DFT results

Compound, Space group, Case, Method, Computed minimum direct band gap [eV]
XeF2, I4/mmm, 4 GPa, TM, 2.679
C4H3BrN2, P21/c, -, ωB97X, 9.368